Crystal, Symmetry, System, Method, Calculated energy band gap [eV]
Ni₃Zn₃GaSb, Amm2, at a pressure of 12 GPa, LAK, 0.00
ordered Ga₀.₄In₀.₆P, Imm2, -, HSE06@PBE, 1.72